{"formula": "pristine AlN(101̄0)", "case": "surface Al atom (bonded to 3 N, and to N of the adsorbate; level with the adsorbate-free surface's top heavy atom) beside reacted SiH3(NiPr2) (split into C6H16NSi (on Al and N) and H (on Al)), coverage 1.08 per nm²", "xc": "r2SCAN+rVV10", "remark": "other products may be lower", "shortest Al-N bond distance [Å]": 1.79, "Al-N bond length (max) [Å]": 1.89, "surface–adsorbate Al–N bond length [Å]": 2.09}